TiSi2 (titanium disilicide) (Cmcm), randomly located oxygen interstitial defects (O_i), 6.1 per 100 lattice sites, begun on the site that a later DFT search found | DFT-PBEsol | typical spacing from one oxygen atom to the closest other oxygen atom: 3.66 Å | typical interatomic distance from oxygen to the closest titanium atom: 2.09 Å | typical interatomic distance from oxygen to the closest silicon atom: 1.72 Å | typical spacing from one titanium atom to the closest other titanium atom: 3.25 Å | typical interatomic distance from titanium to the closest silicon atom: 2.54 Å | typical spacing from one silicon atom to the closest other silicon atom: 2.41 Å